{"compound": "SiC", "space_group": "R-3m", "measured": "SiC (4H, P63mc): band gap = 3.2 eV (298 K)", "method": "PBE", "theoretical E_gap [eV]": 0.37}
{"compound": "trigonal VMoSSe3", "space_group": "P3m1, #156", "system": "same cell size and shape as TaMoSSe3", "method": "PBE+D3(BJ)", "density of states N(E) averaged over approximately EF ± 0.2 eV [states/eV per atom]": 0.196, "spin polarization near the Fermi level [%]": -40.08, "highest spin magnetic moment among all atomic sites [μ_B]": 0.906}
{"compound": "hexagonal MoPt", "space_group": "P-6m2, #187", "system": "-1% equibiaxial strain in (0001)", "method": "LDA", "theoretical E_gap [eV]": 0.00}
{"compound": "monoclinic Pt3PdGe4", "space_group": "Pm, #6", "method": "AM05", "density of states N(E) averaged over approximately EF ± 0.2 eV [states/eV per atom]": 0.266}
{"compound": "alpha-B6O", "system": "[1-100] axis strained uniaxially by -0.8%", "method": "r2SCAN+rVV10", "electron effective mass [m₀]": 0.32}
{"compound": "orthorhombic TaVO4", "space_group": "Cmmm, #65", "method": "PBE", "density of states N(E) averaged over approximately EF ± 0.2 eV [states/eV per atom]": 0.515, "spin polarization near the Fermi level [%]": 94.61, "highest spin magnetic moment among all atomic sites [μ_B]": 1.755}
{"compound": "tetragonal Pb2ZnSSe2", "space_group": "I-4m2, #119", "system": "same cell size and shape as Cd2ZnSSe2", "method": "r2SCAN", "remark": "doubtful", "directionally averaged hole effective mass (harmonic mean) [m₀]": 0.523}
{"compound": "CaH2O2", "system": "ultrathin sheet, in-plane strain: -1.5%, biaxial", "method": "HSE06@PBE", "conduction band minimum below the vacuum level [eV]": 0.97}
{"compound": "GeSi2N4", "space_group": "Pm", "system": "at 10 GPa", "method": "PBE", "atomic volume [Å3/atom]": 10.8}
{"compound": "NaSmNi4Si2", "space_group": "P-6m2", "method": "PBEsol", "magnetization M [Bohr magnetons per atom]": 0.72}
{"compound": "trigonal WMoN2", "space_group": "P-3m1, #164", "system": "-1% equibiaxial strain in (0001)", "method": "r2SCAN", "density of states N(E) averaged over approximately EF ± 0.2 eV [states/eV per atom]": 0.431, "average band velocity magnitude at EF [10⁵ m/s]": 7.534}
{"compound": "ScAlO3", "system": "ultrathin sheet", "method": "PBEsol", "remark": "doubtful", "VBM depth below vacuum [eV]": 7.94}
{"compound": "monoclinic NaTaS3", "space_group": "Cc, #9", "system": "at 2 gigapascals", "method": "PBEsol", "atomic volume [Å3/atom]": 19.8}
{"compound": "orthorhombic TeSnO4", "space_group": "Cmmm, #65", "method": "SevenNet-l3i5 (machine-learned potential)", "atomic volume [Å3/atom]": 13.7}
{"compound": "CrSe2", "system": "sheet, on the lattice of VSe2", "method": "PBE", "WF [eV]": 5.30}
{"compound": "orthorhombic ScInN2", "space_group": "Pmn2_1, #31", "system": "+2.4% strain along [001], no Poisson relaxation", "method": "r2SCAN", "mean nearest-neighbour (NN) spacing [Å]": 2.129, "min. N–1NN distance [Å]": 2.110, "maximum first-shell bond length around nitrogen [Å]": 2.196}
{"compound": "Ti4CdSnC2", "space_group": "P-6m2", "system": "-1.2% biaxial strain in the (0001) plane", "method": "PBE", "density of states N(E) averaged over approximately EF ± 0.2 eV [states/eV per atom]": 0.394}
{"compound": "Ga2AsSb", "space_group": "P3m1", "system": "+2% biaxial strain in the (0001) plane", "method": "PBE+D3(BJ)", "atomic volume [Å3/atom]": 26.7}
{"compound": "tetragonal RbCs4I3Br2", "space_group": "P4/mmm, #123", "method": "PET-MAD-S 1.6+D3(BJ) (machine-learned potential)", "elastic stiffness c44 [GPa]": 8.25, "νH": 0.218, "longitudinal sound velocity vl (polycrystalline) [km s⁻¹]": 2.435, "transverse elastic wave velocity in the polycrystal [km s⁻¹]": 1.462, "Debye temperature derived from elastic moduli [K]": 137.5}
{"compound": "trigonal WAl2NbCo8", "space_group": "P3m1, #156", "method": "PET-OMat-S (machine-learned potential)", "remark": "without LO-TO splitting", "top zone-centre optical mode [cm-1]": 397}
{"compound": "tetragonal Pb2TiNbO6", "space_group": "P4/mmm, #123", "method": "PBE", "density of states N(E) averaged over approximately EF ± 0.2 eV [states/eV per atom]": 0.254, "spin polarization near the Fermi level [%]": 2.81, "highest spin magnetic moment among all atomic sites [μ_B]": 0.076}
{"compound": "Ag4PdNiSn2", "space_group": "Pm", "system": "+2% biaxial strain in the (001) plane", "method": "PBEsol", "maximum first-shell bond length around tin [Å]": 3.133, "lattice strain perpendicular to the (001) planes [%]": -2.310}
{"compound": "rhombohedral TaNb2N3", "space_group": "R32, #155", "system": "-3% equibiaxial strain in (0001)", "method": "PBE", "softest optical mode frequency at q = 0 (negative if unstable) [cm-1]": 249.0}
{"compound": "monoclinic W4S5Se3", "space_group": "Cm, #8", "system": "Cm configuration, 45% heteroatomic pairs", "method": "HSE06@PBE", "theoretical Eg (direct) [eV]": 1.576}
{"compound": "tetragonal Cs2ClBr", "space_group": "P4/mmm, #123", "system": "+2.4% equibiaxial strain in (001)", "method": "PBEsol", "softest optical mode frequency at q = 0 (negative if unstable) [cm-1]": 32.77}
{"compound": "Ta2WMoC4", "space_group": "Amm2", "system": "+1.5% biaxial strain in the (010) plane", "method": "PET-OMat-S (machine-learned potential)", "ΔE vs. the undeformed cell [meV atom⁻¹]": 9.473, "mean in-plane normal stress in the tension-positive convention [GPa]": 9.118}
{"compound": "trigonal BeHgZn2S4", "space_group": "P3m1, #156", "method": "PBE", "volumetric mass density [g/cm3]": 4.813, "mean nearest-neighbour (NN) spacing [Å]": 2.290, "unit-cell edge length a [Å]": 3.819, "c [Å]": 12.80, "average distance from the Be site to its 4 nearest neighbors [Å]": 2.237}
{"compound": "tetragonal Mn5Fe3", "space_group": "I4/mmm, #139", "method": "MACE-MPA-0 (machine-learned potential)", "elastic stiffness c44 [GPa]": 141.1, "νH": 0.254, "longitudinal sound velocity vl (polycrystalline) [km s⁻¹]": 5.692, "transverse elastic wave velocity in the polycrystal [km s⁻¹]": 3.270, "Debye temperature derived from elastic moduli [K]": 489.5}
{"compound": "orthorhombic YCr5Fe7", "space_group": "Imm2, #44", "system": "-1% equibiaxial strain in (001)", "method": "PBEsol", "unit-cell edge length a [Å]": 4.609, "lattice parameter b [Å]": 8.025, "c [Å]": 8.230, "volumetric mass density [g/cm3]": 8.071, "mean nearest-neighbour (NN) spacing [Å]": 2.318, "min. Cr–1NN distance [Å]": 2.152}
{"compound": "trigonal GaB2Al3As6", "space_group": "P31m, #157", "method": "PBEsol+D3(BJ)", "remark": "doubtful: it includes the strain energy of another functional's geometry", "E_form [eV/atom]": -0.09}
{"compound": "tetragonal CdZn2O3", "space_group": "I-4m2, #119", "system": "+0.75% equibiaxial strain in (001)", "method": "HSE06@PBE", "theoretical E_gap [eV]": 1.74}
{"compound": "orthorhombic ScPb2NbO6", "space_group": "Pmm2, #25", "method": "PBEsol", "remark": "doubtful", "electron effective mass [m₀]": 0.91}